Calculated properties

According to r2SCAN, LiAgF₄ (I4/mcm, No. 140) has a formation energy of -1.86 eV/atom.

At the r2SCAN+U level, K3Fe2F7 (I4/mmm) shows a formation energy of -2.82 eV/atom.